First-principles data

Al at the coincidence-site interface joining Rh(111) to TiN(001), A = 1.00 nm² per solute, coincidence lattice of 16:11 surface meshes, azimuthal rotation 4.3°, TiN strained by 2.4% and -0.8%; r2SCAN (remark: not checked against measurements; an idealized interface, with no sites tried inside the TiN; the host has moments that may be an artifact); solute segregation energy to the free TiN fracture surface relative to a substitutional site in bulk Rh (negative if bound) 3.06 eV
amorphous ternary oxide containing indium and zinc in a mole ratio of 1 to 1, O atom (bonded to 4 Zn; 2.88 Å from the defect) at an O vacancy holding two H (charge 0; as two H on metals; the missing O was bonded to 3 In; nearest metals In at 1.9 Å, In at 2.3 Å, In at 2.4 Å, Zn at 3.2 Å and Zn at 3.3 Å); r2SCAN (remark: not checked against measurements; a learned potential made the glass; includes a lasting rearrangement of the glass; with the core hole its sign may differ); initial-state O 1s core-level binding energy shift relative to the O average in the defect-free film 0.05 eV; initial-state ΔBE(O 1s) vs. the same atom without the defect -0.36 eV
MoSi2 [#139], Mn in solid solution, chemical potentials bounded by the elemental phases or spontaneous vacancy formation, competing compounds not considered; r2SCAN (remark: this method missed its lab check; may not be converged with the cell's size; this route is in doubt); activation energy for Mo-vacancy-mediated diffusion at equilibrium under Mo-rich conditions, referenced to the most stable site 10.90 eV; Si-rich equilibrium activation enthalpy of diffusion via V_Mo, with its most stable site as the zero of energy 8.75 eV
cubic O3Y2, F–Ca defect pair (F_O–Ca_Y), charge -1, spin 1/2, on the Y site with 6 O at a mean 2.28 Å, about C1 symmetry, nucleus: F with 1 Ca at 2.30 Å and 3 Y at 2.34 to 2.42 Å, part of the defect, 2.34 Å from the atom with the most spin; PBEsol on HSE06 geometries (remark: in a test radical the isotropic part was over 25% off the all-electron value); a_iso(¹⁹F) 195 MHz; anisotropic ¹⁹F hyperfine constant b (A∥ = a + 2b) 25.4 MHz
the reaction RuF5(g) + 4/3 Al(CH3)3(g) → RuAl(s) + 1/3 AlF3(g) + 4 CH3F(g); ωB97M-V with measured sublimation enthalpies and rev-vdW-DF2's formation energy of the solid (remark: this method missed its lab check); heat of reaction at 298 K (ΔH) -6.09 eV
(0001)-oriented α-Al2O3 with its surface hydroxylated to 15.3 bridging OH per nm², surface O atom (bonded to H and 2 Al, and to Mg of the adsorbate; donating 2 H bonds to O; level with the adsorbate-free surface's top heavy atom; one of 3 alike) beside intact adsorbed MgCp2, coverage = 0.73/nm2; PBEsol ΔSCF on r²SCAN+rVV10 geometries (remark: its lab check passed, but had no case like this; partly dissociated, with a bond stretched by over 18%); binding energy Eb of the oxygen 1s level with respect to the vacuum level of the surface without adsorbates (calibrated to one measured line) 535.80 eV; O 1s core-level shift with respect to the substrate line 1.45 eV
the reaction Al(Me-amd)(CH3)* → Al(CH3)* + Me-amd* on Co(0001), Me-amd: N,N'-dimethylacetamidinate; rev-vdW-DF2 (remark: this method missed its lab check); energy barrier for the surface reaction from the adsorbed initial state 0.33 eV
CNTi2 [#141], V_N–B complex, 6 Ti adjacent to B, one C atom relocated from its regular position to one of the N sites; r²SCAN+rVV10 on rescaled r²SCAN geometries (remark: not checked against measurements); interstitial B–vacancy binding energy without zero-point correction (positive = attractive) 3.91 eV; Eb(B–vacancy) for interstitial B (positive = bound, incl. r²SCAN ZPE) 3.93 eV
GaF3 bulk [R-3c], etch reaction GaF3(s) + 2 CO(g) → GaF3(CO)2(g); HSE06-D3(BJ)//r²SCAN+rVV10 (remark: only r2SCAN+rVV10 has a lab check's verdict); overall reaction energy per atom removed 1.65 eV
HfO4Zr [#7], W–Al defect pair (W_Hf–Al_Hf), polar orthorhombic phase, alternating Hf/Zr (001) layers, charge state -2, S = 3/2, approximately C1 symmetry; r²SCAN on HSE06 geometries; net spin magnetization summed over all Al sites 0.00 electrons; net spin magnetization summed over all Hf sites 0.04 electrons; net spin magnetization summed over all O sites 0.65 electrons; net spin magnetization summed over all W sites 2.15 electrons; net spin magnetization summed over all Zr sites 0.16 electrons
amorphous ternary oxide containing indium and zinc in a mole ratio of 1 to 3, H atom (neighbours Zn at 1.63 Å (which has 4 O); nearest O at 2.31 and 2.48 Å; H at 1.30 Å) at two interstitial H from a split H2 (charge 0; as one H on metal and a hydroxyl; the metals nearest to either H are Zn at 1.6 Å, Zn at 2.3 Å, Zn at 2.4 Å, Zn at 2.4 Å and Zn at 2.6 Å); HSE06 on r²SCAN geometries (remark: such values missed their lab check, which had only other elements; a learned potential made the glass); ²H NMR quadrupolar coupling parameter C_Q 0.055 MHz; electric field gradient asymmetry parameter 0.56
sinoite (N2OSi2), vacancy–F defect pair (Va_N–F_O), charge state -1, C1 symmetry; HSE06 at r²SCAN's lattice; F–Si bond length at the defect 1.671 Å
unsaturated bond on a Si atom bonded to three other Si atoms, close to the interface of HfSiO4 on Si(001), 0.6 Å into the Si from interface 1, the upper (001) face of Si against HfSiO4, total charge +1, reaction: Si-H + H on an anion → bare Si + H2; HISS (remark: one path at one site in one model; the H2 is bound to the site; the reactants have a lower arrangement; the same calculation in HSE06 missed its lab check); forward activation energy 0.75 eV; EFS − EIS 0.53 eV
reaction Hf(MeCp)(CH3)* → Hf(MeCp)* + CH3* on Hf/N-terminated HfN(100); rev-vdW-DF2 (remark: this method missed its lab check); energy barrier for the surface reaction from the adsorbed initial state 1.27 eV
Ni(cyclo[CCHCHCHCH])Cp adsorbed on Al-terminated Ni2Al3(10-11); rev-vdW-DF2 (remark: this method missed its lab check); energy of formation from Ni(s), CH4(g) and H2(g) 9.04 eV
rutile GeO2 (P42/mnm) with Ta on 2.08% of the Ge sites (7.5×10²⁰ cm⁻³), periodic array of neutral dopants, at the undoped r2SCAN lattice, no spin-orbit coupling; TASK on r²SCAN geometries (remark: not checked against measurements); mean energy of the second-lowest minority-spin Ta d level in the conduction band above the valence band edge 6.42 eV; lower band edge of the second-lowest Ta d minority-spin level in the CB above the VB edge 6.33 eV; E_max of the second-lowest minority-spin Ta d level in the CB, referenced to the valence band maximum 6.64 eV; occupation of the second-lowest Ta-d state within the conduction band (minority-spin channel) 0.0 %; Ta-projected weight of the second-lowest minority-spin Ta d level in the conduction band 68 %
wurtzite GaN [P63mc], Fe on Ga's site next to Mg on Ga's site, charge 0, spin 2, about Cs symmetry, nucleus: N with 1 Fe at 1.93 Å and 3 Ga at 1.96 to 1.98 Å, 1.93 Å from the atom with the most spin; r²SCAN on HSE06 geometries (remark: in a test radical the isotropic part was over 25% off the all-electron value); isotropic ¹⁴N hfcc 6.96 MHz; axial part b of the ¹⁴N hyperfine interaction (A∥ = a_iso + 2b) 1.37 MHz
Si [#227], Se substituting for Si at the 30° Shockley partial, Burgers vector 1/6⟨112⟩, line along ⟨110⟩, glide plane (111), core structure: glide set, with its core atoms paired along the line, one defect per 15.4 Å of line; HSE06 on r²SCAN geometries (remark: not checked against measurements); ground-state charge of the core-segregated defect with EF at the middle of the band gap 0.00 e; equilibrium charge state q in the bulk for EF = E_VBM + Eg/2 1 e; (+1/0) transition level above the bulk valence band maximum for the defect at the dislocation core 0.48 eV; +2/+1 charge-state transition energy in the bulk crystal, away from the dislocation, referenced to the bulk valence band edge 0.56 eV; +1/0 charge-state transition energy in the bulk crystal, away from the dislocation, referenced to the bulk valence band edge 0.92 eV
Al3Ni [#62], Fe3C-type structure (c < a < b), uniaxial tension along [010]; r2SCAN; volume strain εV in tension at ε = 1% 0.4 %; volume strain εV in tension at ε = 2.5% 1.2 %; volume strain εV in tension at ε = 5% 2.4 %; volume strain εV in tension at ε = 7.5% 3.3 %; volume strain εV in tension at ε = 10% 4.0 %
reaction Sc(Me-amd)Cp2* → Sc(cyclo[CCHCHCHCH])(Me-amd)(Cp)* + H* on Al/Sc-terminated Al3Sc(111) precovered with 6.9 H per nm², 2.03 nm² cell, Me-amd: N,N'-dimethylacetamidinate; harmonic transition-state theory on RPBE//rev-vdW-DF2 (remark: the surface itself rearranges; the search may have missed a lower arrangement of the layer; may be too fast, as any rise to the separated fragments isn't counted); log10 of the reactive sticking probability at 300 °C, assuming no blocking by the layer -21.8
Ge [#227], Sb substituting for Ge at the 90° Shockley partial, Burgers vector 1/6⟨112⟩, line along ⟨110⟩, glide plane (111), core structure: glide set, with the single-period reconstruction, one defect per 16.1 Å of line; r2SCAN; Sb nearest-neighbour distance at the dislocation core (q = -1) 2.62 Å; Löwdin Q(Sb), core site, charge state -1 0.28 e; separation between the most favourable binding site and the centre of the dislocation core in charge state -1 1.1 Å; excess Voronoi volume, in the undecorated dislocation core, of the lowest-energy site for defect charge -1 0.8 %
monoclinic HfO2 [#14], Sr–Nb defect pair (Sr_Hf–Nb_Hf), charge -2, spin 1/2, about C1 symmetry, nucleus: O with 3 Hf at 2.06 to 2.31 Å and 1 Nb at 2.32 Å, 2.32 Å from the atom with the most spin; HSE06; smallest-magnitude principal value of the ¹⁷O hyperfine tensor 1.41 MHz; ¹⁷O HFC principal value Aii (second largest in magnitude) 3.17 MHz; ¹⁷O principal hyperfine coupling constant (largest in magnitude) -6.20 MHz; core correction A1c to the ¹⁷O Fermi-contact hyperfine coupling 0.90 MHz
Ru(acac)3* → Ru(acac)2* + acac* step on ruthenium (0001) bearing 5.7 adsorbed NH per nm², 1.59 nm² cell, acac: acetylacetonate; harmonic transition-state theory on optB88-vdW//rev-vdW-DF2 (remark: the same calculation in rev-vdW-DF2 missed its lab check on clean surfaces' barriers; the barrier may be far too high, as the path may not begin at the reactant's lowest pose; DFT didn't follow the whole path; may be too fast, as any rise to the separated fragments isn't counted); log10 of the forward rate constant in s⁻¹ at 200 °C 4.5; log10 of the forward rate constant in s⁻¹ at 300 °C 5.8; log10 of the forward rate constant in s⁻¹ at 400 °C 6.7
AsGa [#216], N_As at the Ga-core Lomer edge dislocation, Burgers vector 1/2⟨110⟩, line along ⟨110⟩, glide plane (001), core structure: 5/7 ring, one defect per 16.0 Å of line; r2SCAN (remark: the crystal between the cell's cores is strongly sheared); N nearest-neighbour distance at the dislocation core (q = 0) 1.99 Å; Löwdin Q(N), core site, charge state 0 -0.73 e; separation between the most favourable binding site and the centre of the dislocation core in charge state 0 5.8 Å; excess Voronoi volume, in the undecorated dislocation core, of the lowest-energy site for defect charge 0 -7.2 %
gaseous B(vinyl), name: vinylboron; binary-encounter-Bethe (BEB) theory on G0W0 levels//ωB97X-D3(BJ) (remark: not checked against measurements); electron kinetic energy at the ionisation cross-section peak (E_peak) 68 eV
Al2Cu [#140], C16 crystal, stretched in the [100] direction, cell otherwise free to relax; r2SCAN; bond length d of the most stretched Al–Al pair at a tensile strain of 0% 3.069 Å; bond length d of the most stretched Al–Al pair at a tensile strain of 1% 3.082 Å; bond length d of the most stretched Al–Al pair at a tensile strain of 2.5% 3.104 Å; bond length d of the most stretched Al–Al pair at a tensile strain of 5% 3.141 Å; bond length d of the most stretched Al–Al pair at a tensile strain of 7.5% 3.182 Å; bond length d of the most stretched Al–Al pair at a tensile strain of 8.1% 3.198 Å
Pca2_1 ZrO2(111) ferroelectric capacitor with Ag(111) electrodes under short-circuit boundary conditions, MFM stack with abrupt interfaces, single-domain FE of 6 cation layers, FCC silver strained to the FE lattice, P counted from nonpolar cubic fluorite; PBEsol with a finer k-mesh on r²SCAN+rVV10 geometries (remark: the same calculation in HSE06 missed its lab check; the electrode is strained by up to 6.2%); Φn (P pointing away from the interface) 1.43 eV; conduction-band offset from the electrode Fermi level (P toward the interface) 0.96 eV; Φp (P pointing away from the interface) 2.41 eV; hole Schottky barrier height with polarization pointing toward the interface 2.89 eV
GaN in the flat-layer P6_3/mmc-type hexagonal structure (planarity imposed), with Sr on 4.17% and Ge on 4.17% of cation sites, stress-free, Ga44Sr2Ge2N48 SQS supercell, one configuration; r²SCAN+rVV10; average effective coordination number of N 3.5; mean bond length around N 1.948 Å
NbSi2 [#180], Bi-for-Nb substitution, chemical potentials bounded by the elemental phases or spontaneous vacancy formation, competing compounds not considered; r2SCAN (remark: not checked against measurements); Bi impurity formation energy in the Nb-rich limit, referenced to bulk Bi 6.85 eV; Bi impurity formation energy in the Si-rich limit, referenced to bulk Bi 5.25 eV
(111)-oriented TiN with one NH on every N site of the next growth layer, C atom (in C4H10AlO; bonded to 3 H and Al) of the adsorbed product of the step N-H* + AlMe2(OiPr) → N-AlMe(OiPr)* + CH4, coverage = 1.08/nm2; r²SCAN ΔSCF on r²SCAN+rVV10 geometries (remark: not checked against measurements; an idealized termination; the product may have lower forms); initial-state part of the C 1s shift (relative to C bonded to 3 H and Al in gaseous AlMe2(OiPr), after adding the adsorbate-free surface's work function) -1.32 eV
S on Si's site near the interface of pseudomorphic Si0.75Ge0.25 on Si(001), d_int = 3.3 Å (in Si0.75Ge0.25, from interface #1); HISS (remark: one site in one model; shallow levels aren't counted); q(EF = E_VBM), Si0.75Ge0.25 2 e; q(EF = E_CBM), Si0.75Ge0.25 0.00 e
aqueous cleavage of the Si-C bond of Si(OH)F2-CH2SiH3 (a cluster model of SiC or SiCO) by two HF molecules, 3 additional explicit water molecules, 1 M preassociated etchant, associative pathway; ωB97M-V/C-PCM//B3LYP-D4 (remark: this method missed its lab check; B3LYP-D4 and ωB97M-V disagree, so the saddle may be misplaced); maximum Gibbs energy rise from the reactants or any minimum to a later transition state at 25 °C 142.8 kJ mol⁻¹; log10 of the per-bond transition state theory rate in s⁻¹ at 25 °C with 1 M preformed etchant complex -12.2